| Compound | Symmetry | Functional | Result |
|---|---|---|---|
| calcium scandium nickel arsenide CaScNi2As2 | P-3m1, trigonal | DFT (PBEsol) | elastic constant C33 89.29 GPa; elastic constant C44 43.91 GPa; Drude plasma energy (mean over directions) 3.529 eV; Drude plasma energy (in the basal plane) 4.147 eV; Drude plasma energy (along c) 1.723 eV; resistivity times mean free path, ρλ (mean over directions) 16.70 10⁻¹⁶ Ω m² |
| potassium sodium hafnium fluoride KNaHfF6 | P312, trigonal | DFT (PBEsol) | elastic constant C33 21.71 GPa; elastic constant C44 11.65 GPa; Poisson's ratio (Hill average) 0.291; longitudinal speed of sound in a polycrystal 3.090 km/s; transverse speed of sound in a polycrystal 1.677 km/s; elastic Debye temperature 213.7 K |
| Co-Ga compound CoGa | R-3m, rhombohedral | r2SCAN meta-GGA | elastic constant C33 369.7 GPa; elastic constant C44 75.91 GPa; highest zone-centre vibration of the computed cell 262.9 cm⁻¹; Poisson's ratio (Hill average) 0.310; longitudinal speed of sound in a polycrystal 5.858 km/s; transverse speed of sound in a polycrystal 3.074 km/s |
| sodium yttrium indium bromide NaYIn2Br6 | R3, rhombohedral | DFT (PBEsol) | elastic constant C33 14.72 GPa; elastic constant C44 6.31 GPa; Poisson's ratio (Hill average) 0.367; longitudinal speed of sound in a polycrystal 2.301 km/s; transverse speed of sound in a polycrystal 1.054 km/s; elastic Debye temperature 109.7 K |
| HfSe3TeW | P3m1, trigonal | rVV10 | elastic constant C33 54.59 GPa; elastic constant C44 8.92 GPa; Poisson's ratio (Hill average) 0.342 |
| zirconium tantalum silicide ZrTaSi | I4/mmm, tetragonal | HSE06 hybrid DFT | elastic constant C33 343.4 GPa; elastic constant C44 98.74 GPa; Poisson's ratio (Hill average) 0.302 |
| titanium ruthenium aluminum carbide Ti6RuAlC4 | P-6m2, hexagonal | DFT (PBEsol) | elastic constant C33 362.6 GPa; elastic constant C44 76.25 GPa; Poisson's ratio (Hill average) 0.259; longitudinal speed of sound in a polycrystal 8.025 km/s; transverse speed of sound in a polycrystal 4.576 km/s; elastic Debye temperature 661.9 K |
| ZnInF6 | R-3 | DFT (PBEsol) | elastic constant C33 60.75 GPa; elastic constant C44 33.31 GPa; Poisson's ratio (Hill average) 0.083; longitudinal speed of sound in a polycrystal 3.132 km/s; transverse speed of sound in a polycrystal 2.112 km/s; elastic Debye temperature 286.0 K |
| calcium thallium nitride CaTlN | P4/nmm, tetragonal | r2SCAN meta-GGA | elastic constant C33 111.8 GPa; elastic constant C44 43.27 GPa; Poisson's ratio (Hill average) 0.248; longitudinal speed of sound in a polycrystal 3.965 km/s; transverse speed of sound in a polycrystal 2.294 km/s; elastic Debye temperature 282.4 K |
| Al3InN2P2 | P3m1, trigonal | DFT (PBEsol) | elastic constant C33 237.4 GPa; elastic constant C44 39.96 GPa; Poisson's ratio (Hill average) 0.311; Vickers hardness (empirical estimate) 6.945 GPa; longitudinal speed of sound in a polycrystal 6.729 km/s; transverse speed of sound in a polycrystal 3.524 km/s |
| Ba-La-Ag-Zn compound BaLaAg2Zn2 | P-3m1, trigonal | HSE06 hybrid DFT | elastic constant C33 37.08 GPa; elastic constant C44 8.97 GPa; Poisson's ratio (Hill average) 0.407; longitudinal speed of sound in a polycrystal 2.726 km/s; transverse speed of sound in a polycrystal 1.079 km/s; elastic Debye temperature 121.3 K |
| Ca-Y-Ir compound CaYIr2 | P4/mmm, tetragonal | HSE06 hybrid DFT | elastic constant C33 146.3 GPa; elastic constant C44 60.79 GPa; Poisson's ratio (Hill average) 0.298; longitudinal speed of sound in a polycrystal 4.019 km/s; transverse speed of sound in a polycrystal 2.157 km/s; elastic Debye temperature 265.8 K |
| Ta-V-Cr compound Ta3VCr8 | P-4m2, tetragonal | DFT (PBEsol) | elastic constant C33 350.3 GPa; elastic constant C44 88.54 GPa; Poisson's ratio (Hill average) 0.358; longitudinal speed of sound in a polycrystal 5.849 km/s; transverse speed of sound in a polycrystal 2.753 km/s; elastic Debye temperature 391.1 K |
| Ni3SbSn2 | P6/mmm, hexagonal | DFT (PBEsol) | elastic constant C33 215.1 GPa; elastic constant C44 61.50 GPa; Drude plasma energy (mean over directions) 5.130 eV; Drude plasma energy (in the basal plane) 4.544 eV; Drude plasma energy (along c) 6.138 eV; resistivity times mean free path, ρλ (mean over directions) 10.28 10⁻¹⁶ Ω m² |
| La-Sc-Ru compound LaScRu | P4/nmm, tetragonal | DFT (PBEsol) | elastic constant C33 128.0 GPa; elastic constant C44 31.10 GPa; Drude plasma energy (mean over directions) 2.928 eV; Drude plasma energy (in the basal plane) 2.818 eV; Drude plasma energy (along c) 3.137 eV; resistivity times mean free path, ρλ (mean over directions) 19.42 10⁻¹⁶ Ω m² |
| lanthanum palladium phosphide LaPdP | I4_1md, tetragonal | DFT (PBEsol) | elastic constant C33 202.8 GPa; elastic constant C44 39.56 GPa; Poisson's ratio (Hill average) 0.331; longitudinal speed of sound in a polycrystal 4.851 km/s; transverse speed of sound in a polycrystal 2.438 km/s; elastic Debye temperature 297.2 K |
| potassium calcium cadmium antimonide K2CaCdSb2 | P-4m2, tetragonal | DFT (PBEsol) | elastic constant C33 36.74 GPa; elastic constant C44 9.77 GPa; Poisson's ratio (Hill average) 0.262; longitudinal speed of sound in a polycrystal 3.246 km/s; transverse speed of sound in a polycrystal 1.843 km/s; elastic Debye temperature 189.0 K |
| yttrium scandium silver germanide YScAg2Ge2 | P3m1, trigonal | HSE06 hybrid DFT | elastic constant C33 135.8 GPa; elastic constant C44 56.83 GPa; Poisson's ratio (Hill average) 0.262; longitudinal speed of sound in a polycrystal 4.807 km/s; transverse speed of sound in a polycrystal 2.731 km/s; elastic Debye temperature 333.3 K |
| magnesium tin sulfide Mg3SnS4 | P4/mmm, tetragonal | DFT (PBEsol) | elastic constant C33 151.6 GPa; elastic constant C44 34.51 GPa; Poisson's ratio (Hill average) 0.249; longitudinal speed of sound in a polycrystal 6.090 km/s; transverse speed of sound in a polycrystal 3.523 km/s; elastic Debye temperature 434.3 K |
| zirconium hafnium niobium nitride ZrHfNb2N4 | P3m1, trigonal | DFT (PBEsol) | elastic constant C33 573.2 GPa; elastic constant C44 144.0 GPa; Poisson's ratio (Hill average) 0.264; longitudinal speed of sound in a polycrystal 7.391 km/s; transverse speed of sound in a polycrystal 4.182 km/s; elastic Debye temperature 622.9 K |
| AsNaS2 | R-3m, rhombohedral | vdW-DF-cx | elastic constant C33 74.29 GPa; elastic constant C44 30.89 GPa; Poisson's ratio (Hill average) 0.228; longitudinal speed of sound in a polycrystal 5.295 km/s; transverse speed of sound in a polycrystal 3.141 km/s; elastic Debye temperature 377.7 K |
| ZrMoSe3Te | P3m1 | rVV10 | elastic constant C33 50.97 GPa; elastic constant C44 16.95 GPa; Poisson's ratio (Hill average) 0.225 |
| SrTiF6 | R-3m | PBEsol+U | elastic constant C33 119.8 GPa; elastic constant C44 17.36 GPa; Poisson's ratio (Hill average) 0.398; longitudinal speed of sound in a polycrystal 4.496 km/s; transverse speed of sound in a polycrystal 1.853 km/s; elastic Debye temperature 266.0 K |
| La2ScInO | P4/mmm | DFT (PBEsol) | elastic constant C33 134.2 GPa; elastic constant C44 50.08 GPa; Poisson's ratio (Hill average) 0.295; longitudinal speed of sound in a polycrystal 4.386 km/s; transverse speed of sound in a polycrystal 2.365 km/s; elastic Debye temperature 277.3 K |
| Ta-Hf-W compound TaHf2W3 | P4/mmm, tetragonal | DFT (PBEsol) | elastic constant C33 281.9 GPa; elastic constant C44 74.56 GPa; Poisson's ratio (Hill average) 0.356; longitudinal speed of sound in a polycrystal 4.121 km/s; transverse speed of sound in a polycrystal 1.950 km/s; elastic Debye temperature 251.9 K |
| titanium vanadium tungsten nitride TiVWN3 | P-6, hexagonal | DFT (PBEsol) | elastic constant C33 909.6 GPa; elastic constant C44 266.7 GPa; Poisson's ratio (Hill average) 0.196; longitudinal speed of sound in a polycrystal 8.537 km/s; transverse speed of sound in a polycrystal 5.248 km/s; elastic Debye temperature 821.6 K |
| AlInSSe5Zn3 | R3, rhombohedral | DFT (PBEsol) | elastic constant C33 103.7 GPa; elastic constant C44 21.36 GPa; highest zone-centre vibration of the computed cell 354.8 cm⁻¹; energy of mixing from Zn3InAlSe6 and Zn3InAlS6 in the R3 structure 3.218 meV/atom; Poisson's ratio (Hill average) 0.279; longitudinal speed of sound in a polycrystal 3.979 km/s |
| ReS2Te2Ti | P3m1, trigonal | rVV10 | elastic constant C33 51.54 GPa; elastic constant C44 7.28 GPa; Poisson's ratio (Hill average) 0.365 |
| Al6AsP2Sb3 | P3m1, trigonal | DFT (PBEsol) | elastic constant C33 129.0 GPa; elastic constant C44 29.39 GPa; Poisson's ratio (Hill average) 0.274; Vickers hardness (empirical estimate) 5.176 GPa; longitudinal speed of sound in a polycrystal 5.474 km/s; transverse speed of sound in a polycrystal 3.055 km/s |
| Pt-Cd compound PtCd3 | P4/mmm, tetragonal | r2SCAN meta-GGA | elastic constant C33 93.57 GPa; elastic constant C44 12.86 GPa; Poisson's ratio (Hill average) 0.417; longitudinal speed of sound in a polycrystal 3.007 km/s |
| Hf4AsGaN2 | P-6m2 | DFT (PBEsol) | elastic constant C33 305.0 GPa; elastic constant C44 140.2 GPa; Poisson's ratio (Hill average) 0.246; longitudinal speed of sound in a polycrystal 5.121 km/s; transverse speed of sound in a polycrystal 2.971 km/s; elastic Debye temperature 397.6 K |
| CaRh2Zn2B | P4/mmm | HISS | elastic constant C33 184.3 GPa; elastic constant C44 45.78 GPa; Poisson's ratio (Hill average) 0.252; longitudinal speed of sound in a polycrystal 5.678 km/s; transverse speed of sound in a polycrystal 3.272 km/s; elastic Debye temperature 431.4 K |